At the r2SCAN+rVV10 level, one Xe atom in amorphous sp²-bonded BN (at one cell's lowest site, centred 2.71 Å from the nearest atom of the undisturbed glass, closest contact Xe to N 3.07 Å) (remark: not checked against measurements; the glass is a bond-switching model) shows a binding energy of the dissolved species in the host (free gas as zero, negative if bound) of 0.78 eV and a ZPE correction to the solution energy of 0.02 eV.

At the ωB97M-V/C-PCM//B3LYP-D4 with no outer waters and a literature proton hydration energy level, [SiF$_{3}$(OH)(H$_{2}$O)] = [SiF$_{3}$(OH)$_{2}$]⁻ + H⁺ in aqueous solution (remark: the same calculation in ωB97M-V/SMD missed its lab check) shows a −log K$_{a}$ at 25 °C of -4.4.

According to HSE06-D3(BJ)//r2SCAN+rVV10, the reaction O-H* + Ru(tmm)(CO)3 → O-Ru(CO)3(tmm·H)* (Ru(tmm)(CO)3 = tricarbonyl(trimethylenemethane)ruthenium) at a full inhibitor layer of bis(dimethylamino)dimethylsilane (bound by SiMe2(NMe2)2 + H* → SiC4H12N* + C2H7N; 1.7 per nm²), less one molecule per cell, on a-HfO$_{2}$ (6.7 OH/nm²) (slab cell with a surface area of 1.19 nm²) (remark: not checked against measurements; one patch of a glass that a learned potential made) has a transition-state energy referenced to the reactants at infinite separation of 0.62 eV, an activation barrier relative to the adsorbed state of 1.68 eV, an increase in TS energy caused by the inhibitor, relative to the uninhibited surface, each at its best site of 0.23 eV and a ΔE, separated reactants → adsorbed products of -0.50 eV.

At the PBEsol on r2SCAN geometries level, titanium vacancy migration in TiN [Fm-3m, No. 225] (native-atom diffusion, not impurity diffusion) (remark: not checked against measurements; activation energies built on it missed their lab check) shows a 3D migration barrier of 4.00 eV.

According to optB88-vdW//rev-vdW-DF2, the reaction 3 Mo(CO)6(g) + 2 Si2Cl6(g) → Mo3Si(s) + 3 SiCl4(g) + 18 CO(g) (remark: this method missed its lab check, putting depositions too far uphill) has an electronic reaction energy ΔE$_{r}$ of 14.05 eV, a ΔG$_{rxn}$ (200 °C, each gas at 1 bar) of 2.26 eV, a ΔG$_{rxn}$ (300 °C, each gas at 1 bar) of 0.03 eV and a ΔG$_{rxn}$ (400 °C, each gas at 1 bar) of -2.17 eV.

At the r2SCAN+rVV10//rev-vdW-DF2 level, the reaction NiCp(NO)* + O* → Ni(cyclo[CCHCHCHCH])(NO)* + OH* on Ni(111) (remark: this method puts whole depositions too far uphill; a ligand is bound by another atom than usual) shows a ΔE of reaction with adsorbates at infinite separation of -0.43 eV.

At the HSE06 level, a vacancy of S beside a vacancy of S across the layer in free-standing monolayer SnS (puckered) (remark: not checked against measurements) shows a pair binding energy for neutral defects (isolated defects minus complex) of 0.47 eV.

According to RPBE-D3//r2SCAN+rVV10, hexafluoroacetylacetone (enol) adsorbed on bare anatase TiO2(101) (coverage 0.86 per nm², intact) (remark: not checked against measurements; at best metastable, as a reacted form is lower in r2SCAN+rVV10) has an electronic adsorption energy ΔE$_{ads}$, exothermic negative of -0.22 eV.

According to HSE06, interstitial C near the interface of SiO$_{2}$ with the polar 4H-SiC faces, (0001) and (000-1) (0.9 Å into the amorphous SiO2 from interface 1, the Si face, (0001), of 4H-SiC against SiO2, bonded to 1 C + 1 O + 1 Si at charge +2, bonded to 1 C + 2 Si at charge -2) (remark: one site in one model; this method missed its lab check) has an isotropic C-13 hyperfine parameter of the atom with the largest spin population, charge +1 of 252.9 MHz.

According to CCSD(T)//ωB97X-D3(BJ), the gas-phase ion-pair formation e⁻ + SeH(OtBu) → Se(OtBu)⁺ + H⁻ + e⁻ (remark: not checked against measurements) has a thermodynamic energy threshold E$_{thr}$ at 0 K of 10.47 eV.

At the scalar-relativistic MP2 level, a two-atom system of uncharged He and Rb in free space (lowest electronic state found, relative to the separated-atom limit) (remark: not checked against measurements) shows an E$_{int}$ at R = 1.3 Å of 9.744 eV, an E$_{int}$ at R = 1.4 Å of 6.959 eV, an E$_{int}$ at R = 1.5 Å of 4.943 eV, an E$_{int}$ at R = 1.6 Å of 3.498 eV, an E$_{int}$ at R = 1.8 Å of 1.752 eV and an E$_{int}$ at R = 2 Å of 0.899 eV.

According to HSE06-D3//r2SCAN+rVV10, NO adsorbed on bare Si0.5Ge0.5(100), with buckled dimers (p(2×2)) (coverage 0.82 per nm², reacted: split into N (on Ge and Si) and O (on Ge and Si), 1 N-O bond opened) (remark: the same calculation in r2SCAN+rVV10 missed its lab check; one random arrangement of the alloy; other products may be lower) has an energy of reactive adsorption from the gas phase, negative for exothermic adsorption of -4.03 eV.

At the PBE0-D3(BJ)//ωB97X-D3(BJ) level, the gas-phase DEA reaction NbFCl$_{4}$ + e⁻ → NbCl$_{4}$ + F⁻ (remark: not checked against measurements) shows a thermodynamic energy threshold E$_{thr}$ at 0 K of 1.19 eV.

According to r2SCAN on HSE06 geometries, the nitrogen-silicon pair ($\mathrm{N_{O}}$–$\mathrm{Si_{In}}$) in bixbyite In$_{2}$O$_{3}$ [Ia-3, No. 206] (defect charge +3, S = 1/2, In position (6 × O, d$_{avg}$ = 2.19 Å), ~C1 point symmetry) has a sum of In atomic spin populations of 0.02 electrons, a sum of N atomic spin populations of 0.71 electrons, a sum of O atomic spin populations of 0.28 electrons and a sum of Si atomic spin populations of 0.00 electrons.

At the r2SCAN + Boltzmann transport with a constant mean free path level, Zr3Cu4Si4 [Immm] (r2SCAN structure, axes a < b < c) (remark: this method missed its lab check) shows an apparent carrier concentration from the magnitude of the mean Hall coefficient at 295 K of 2.45 ×10²² cm⁻³ and a Hall mobility per nm of mean free path at 295 K of 1.40 cm2/V·s.

At the r²SCAN level, V_O in a-Ga-Zn-O (Ga:Zn = 1:2) (remark: a learned potential made the glass; not checked against measurements; the RPA puts such levels lower in energy) shows a standard deviation among sites of the thermodynamic charge transition level (+2/0) of 0.24 eV, a SD of the (+2/0) CTL over sites, with any downhill hop taken in both charge states of 0.22 eV and a site-to-site standard deviation of the ε(+2/0) charge-transition level, both charge states at the same site of 0.22 eV.

At the rev-vdW-DF2 level, solid B3N3H6 (SMILES B1NBNBN1) (molecular crystal, space group P43212, 4 formula units per primitive cell) shows a d$_{avg}$(B–N) of 1.433 angstrom, a closest intermolecular B···B contact of 3.45 angstrom, a shortest intermolecular B···H distance of 2.87 angstrom and a shortest intermolecular N···H distance of 2.70 angstrom.

At the HSE06 on r2SCAN geometries level, a Ga atom (bonded to 4 O; 3.34 Å from the defect) at an O vacancy holding two H (charge 0; as two H on metals; the missing O was bonded to 3 In and 1 Ga; nearest metals Ga at 1.9 Å, In at 2.3 Å, In at 2.6 Å, In at 2.6 Å and Ga at 3.3 Å) in amorphous 2:1:2 indium-gallium-zinc oxide (remark: such values missed their lab check; a learned potential made the glass; the sign means little, as η is near 1) shows a ⁷¹Ga quadrupole coupling constant (C_Q) of -21.5 MHz.

According to r2SCAN+rVV10, the reaction Si-O + H2 → Si-H + H-O of one molecule with one Si-O bond in borophosphosilicate glass with three B and two P to 14 Si (modelled as Si28B6P4O75) (at one 1.61 Å bond picked for a low transition state, with the attacked Si bonded to 4 O, and the leaving O to 2 Si at an angle of 149° to the bond, at the transition state) (remark: the glass is a bond-switching model; other bonds change too) has an imaginary wavenumber ν̃‡ with the spectator glass atoms fixed of 410 cm^-1, a r(Si_attacked–O_leaving) of 1.71 angstrom, a distance from the molecule-derived attacking H to the attacked Si site of 1.55 angstrom, a distance of the transferred hydrogen from the incoming molecule's attacking hydrogen of 1.58 angstrom and a distance between the leaving O and the transferred H of 1.93 angstrom.

At the transition-state theory on HSE06-D3(BJ)//r2SCAN+rVV10 level, (2,4-dimethylpentadienyl)(ethylcyclopentadienyl)ruthenium adsorbed on amorphous Ta2O5 with 4.7 OH per nm² (1.27 nm² cell, gas at 10 Pa) (remark: not checked against measurements; one patch of a glass that a learned potential made; the slab has a lower form) shows a log10 of the fractional coverage of physisorbed or chemisorbed intact molecules in equilibrium with the gas at 250 °C, not counting reactions of -0.1.

At the LAK ΔSCF on r2SCAN geometries level, the O atom (of those within 4 Å) whose 1s level changes most at an O vacancy holding one H (charge -1; with two electrons trapped on metals) in amorphous In-Ga-Zn oxide (In:Ga:Zn = 1:1:4) (remark: not checked against measurements; a learned potential made the glass; most sites may ionize in a larger cell; some sites include a lasting rearrangement of the glass; most sites are probably less stable than at charge +1) shows a 1-sigma scatter of the oxygen 1s core-electron binding energy shift (ΔCEBE) across 12 sites of 0.56 eV.

According to B2GP-PLYP-D3(BJ)//ωB97X-D3(BJ), the gas-phase dissociative ionization e⁻ + Ir(acac)(cod) → Ir(cod)⁺ + acac + 2 e⁻ (acac: acetylacetonato, cod: 1,5-cyclooctadiene) (remark: not checked against measurements) has a thermodynamic energy threshold E$_{thr}$ at 0 K of 11.12 eV.

According to r²SCAN, Mg on Al's site in Ni2Al3 [P-3m1] (the 1a Al site) (remark: not checked against measurements) has a relative formation energy of Mg (most stable site = 0) under extreme Ni-rich conditions, at which a native defect forms at no energy cost of 0.08 eV, a relative formation energy of Mg (most stable site = 0) under extreme Al-rich conditions, at which a native defect forms at no energy cost of 0.48 eV and a ΔE$_{f}$ relative to the most stable Mg site (midpoint chemical potentials) of 0.16 eV.

According to RPBE on rescaled r2SCAN geometries, a freestanding [0001]-oriented nanowire, 0.64 nm in diameter, of Ru [P6$_{3}$/mmc, No. 194] (10 atoms per unit cell) (remark: not checked against measurements) has a per-atom excess energy E$_{exc}$ vs. bulk (0 K) of 1.658 eV per atom and an excess energy per unit nominal surface area at 0 K of 3.06 J/m^2.